Simulation summary

Fe3Al (Fm-3m), +2% biaxial strain in the (001) plane / r²SCAN / density: 6.731 g/cm³ / mean distance to the nearest neighbour: 2.500 Å / shortest distance from Fe to its first shell of neighbours: 2.500 Å / longest distance from Fe to its first shell of neighbours: 2.500 Å / strain normal to the (001) plane: -4.875 %; vs lab value: Fe3Al (DO3, Fm-3m): density = 6.72 g/cm³ (listed for Cr-containing Fe3Al (about 5% Cr, minor Mo, Nb, Zr, B))
ZrWSn2Se4S4 (P-1, triclinic) / r²SCAN / density: 5.271 g/cm³ / mean distance to the nearest neighbour: 2.531 Å / lattice constant a: 7.269 Å / lattice constant b: 7.443 Å / lattice constant c: 7.508 Å / mean distance from S to its 3 nearest neighbours: 2.545 Å
LaScAl2 (Fm-3m, cubic) / r²SCAN / density: 4.240 g/cm³ / mean distance to the nearest neighbour: 3.116 Å / lattice constant a: 7.195 Å / mean distance from the Al site to its 8 nearest neighbours: 3.116 Å
Mo3Ru (Immm) / r²SCAN / density: 10.63 g/cm³ / mean distance to the nearest neighbour: 2.644 Å / lattice constant a: 3.116 Å / lattice constant b: 4.441 Å / lattice constant c: 8.778 Å / mean distance from the Mo site to its 8 nearest neighbours: 2.692 Å